First-principles data

r²SCAN molecular dynamics run on bare θ-TaN(0001), ending in Ta, recoil ejection of N from the surface, T = 0 K, cell area A = 0.89 nm², E_recoil = 11.13 eV, outward and ⊥ surface, N bound to 6 substrate Ta atoms, height −1.47 Å relative to the topmost atom, single trajectory finished: rise of the N (at 4.48 fs) = 0.54 Å, rise of the N (at 9.9 fs) = 1.06 Å, rise of the N (at 15.7 fs) = 1.51 Å, rise of the N (at 21.99 fs) = 2.06 Å, rise of the N (at 26.33 fs) = 2.51 Å, rise of the N (at 31.66 fs) = 3.05 Å